Calculated properties

## defect chalcopyrite HgAl2Se4 (I-4)
r²SCAN+rVV10 results
crystallographic density Dx: 5.30 g cm⁻³
energy relative to competing phases: -29 meV per atom
E_coh per atom: 3.53 eV/atom
observed: HgAl2Se4 (spinel, Fd-3m): density 6.06 g/cm³ (metastable high-pressure phase, X-ray density)